DFT results

We ran r²SCAN with HSE06 band edges on interstitial H in TeO2 in Fdd2, no. 43 (under the most favorable growth conditions for the defect) and found that its formation energy with Fermi level at valence band top (charge +1) is -1.59 eV, its formation energy with Fermi level at valence band top (charge 0) is 1.76 eV and its formation energy with Fermi level at valence band top (charge -1) is 4.44 eV.
We ran DFT-r2SCAN on a (001)-oriented surface of LaIn2 in Imma, no. 74 (terminated by La over 2 In) and found that its tensile surface stress averaged over directions is 0.6 N/m.
When a substitutional C impurity at the Zr site in ferroelectric orthorhombic ZrO2 is calculated with DD-RSH-CAM, the emission width at 300 K (electron capture at charge +1) is 0.76 eV.
When Sn on Ga's site in GaF3 in R-3c is calculated with r²SCAN with HSE06 band edges, the unpaired electrons (charge +1) is 0.00, the unpaired electrons (charge 0) is 1 and the unpaired electrons (charge -1) is 0.00.
When a (0001)-oriented surface of beta-Ca3N2 (terminated by N over 3 Ca, from the bulk band edges) is calculated with DFT-HSE06, the ionization potential is 2.57 eV.
When a pair made of a substitutional La impurity at the Hf site and a substitutional Mg impurity at the Hf site in HfZrO4 in Pc, no. 7 (ordered alloy phase) is calculated with DFT-HSE06 (remark: the host may rearrange around La_Hf–Mg_Hf(+1)), the transition level above valence band (+1/0) is 0.57 eV and the transition level below conduction band (+1/0) is 5.01 eV.
We ran DFT-r2SCAN on a (001)-oriented surface of CaSe2O5 in Pbca, no. 61 (terminated by O over O, from the bulk band edges) and found that its ionization potential is 6.59 eV.
We ran r²SCAN with HSE06 band edges on a substitutional F impurity at the O site in Li4WO5 in P-1, no. 2 (Wyckoff 2i, at 0.28 0.01 0.25 in direct coordinates) (remark: further charges may be stable) and found that its zero phonon line (hole capture at charge 0) is 3.92 eV, its relaxation energy (hole capture at charge 0) is 1.29 eV, its mean phonon energy (hole capture at charge 0) is 69 meV, its lower bound on the Huang Rhys factor (hole capture at charge 0) is 18.7, its classical barrier to nonradiative capture (hole capture at charge 0) is 1.33 eV and its emission peak if radiative (hole capture at charge 0) is 2.62 eV.
When a neutral Al vacancy in Sc4PtCu2Al in R-3m, no. 166 (Al-rich limit) is calculated with DFT-r2SCAN, the formation energy is 1.80 eV.
We ran DFT-HSE06 on Sb on Si's site in zinc-blende SiGe in F-43m (an ordered alloy) and found that its net spin moment (charge +1) is 0 μB.
When V migration by the interstitial mechanism in HfO2 (monoclinic, charge +2, unpaired electrons: 3) is calculated with DFT-r2SCAN (remark: this method missed its lab check), the migration barrier (along [1 0 1]) is 2.61 eV.
We ran DFT-HSE06 on a Mg vacancy in BaCaMgAsP in Cmc2_1, no. 36 (remark: further charges may be stable) and found that its transition level above valence band (+4/+3) is 0.12 eV, its transition level below conduction band (+4/+3) is 1.19 eV, its transition level above valence band (+3/-2) is 0.15 eV and its transition level below conduction band (+3/-2) is 1.17 eV.
We ran r²SCAN with HSE06 band edges on a substitutional Tb impurity at the Ag site in AgCu2PSe4 in I-42m, no. 121 (under the most favorable growth conditions for the defect) (remark: further charges may be stable) and found that its formation energy with Fermi level at valence band top (charge +2) is 1.20 eV, its formation energy with Fermi level at valence band top (charge +1) is 1.82 eV and its formation energy with Fermi level at valence band top (charge 0) is 2.49 eV.
When a (110)-oriented surface of T2-phase Ta5GeB2 (terminated by a half-occupied layer of Ta over B) is calculated with DFT-r2SCAN, the work function is 4.07 eV.
We ran r²SCAN+rVV10 with HSE06 band edges on a Te vacancy in Rb2TbScTe4 in P2/m, no. 10 (Wyckoff position 2n (0.28, 0.5, 0.31)) (remark: further charges may be stable) and found that its emission width at 300 K (hole capture at charge +1) is 0.40 eV.
We ran r²SCAN on a learned potential's paths on interstitial Al diffusion in CaAuAl in Pnma, no. 62 (path: the easiest that leads in all three directions) and found that its migration barrier in all three directions is 1.00 eV.